First-principles data

Ni2Cu2In5Bi in P3m1 was studied in HSE06 hybrid DFT, where its volume equals 19.3 Å³ per atom.